Task: estimate the r²SCAN result for the (110) surface of CsNaO3Ti (space group Cmcm, #63).
Answer: ionization energy 3.78 eV

Task: estimate the r²SCAN+U result for MnAl2O4 spinel (space group Fd-3m).
Answer: density 4.15 g/cm³ and energy above competing phases -35 meV/atom
When it is measured, the density is 4.03 g/cm³ (spinel, X-ray density, from cell of artificial compound).

Q: What does r²SCAN give for the (110) surface of Au2MgTi (space group Fm-3m, #225)?
A: The work function is 4.09 eV.

Q: What does r²SCAN+rVV10 give for Na4S8Sn3 (space group C2/c, #15)?
A: The density is 3.26 g/cm³, the energy above competing phases is 42 meV/atom and the cohesive energy is 3.54 eV/atom.
As measured, it has a density of 3.23 g/cm³ (monoclinic).

Q: What does r²SCAN+rVV10 give for the (010) surface of Si4TeS (space group P2/c)?
A: The surface energy is 0.19 J/m2.

Q: What does derived from HSE06 and from a hydrogen-like model (on r²SCAN's band mass) give for Zn on Ga's site in Ga3AlP4 (space group I-42m)?
A: The distance of the dopant's acceptor level from the nearer band edge is 0.07 eV.

Q: What does HSE06 give for CFO3Tl3 (space group P21, #4)?
A: The calculated least direct gap is 4.01 eV and the calculated band gap with spin-orbit coupling is 3.46 eV.

Task: estimate the r²SCAN result for Tl7S5 (space group C2/m).
Answer: volume 29.5 Å³/atom

Task: estimate the r²SCAN+rVV10 result for Ag32RuSe32Sn7 (space group Cm, #8).
Answer: bulk modulus 41 GPa

Task: estimate the HSE06 result for P4S4 (space group P21/c).
Answer: calculated band gap 2.69 eV

Q: What does r²SCAN+rVV10 give for BrNZn2 (space group Pnma, #62)?
A: The bulk modulus is 69 GPa.

Task: estimate the HSE06 result for CdZnSi2As4 (space group I-4).
Answer: calculated least direct gap 1.70 eV